First-principles data

With r2SCAN, we obtain for TlW2O5N (space group Ima2) a magnetic moment of 0.00 Bohr magnetons per atom.